DFT results

P_Ir at the IrAl(110)/α-quartz SiO2(0001) coincidence interface with O-terminated SiO2, areal solute density 1/1.27 nm⁻², commensurate 10:6 surface cells, θ = 0°, ε(SiO2) = 1.4%, -0.6% by r²SCAN (remark: not checked against measurements; an idealized interface, with no sites tried inside the SiO2; the partner has distorted; the host has moments that may be an artifact; the fracture surfaces are metastable; a lower, rearranged form isn't counted; the conductor would break within itself first; the bare oxygen-rich face may have a lower form) => ΔE_FS of a substitutional solute, bulk IrAl site to IrAl fracture surface (negative if bound) -5.30 eV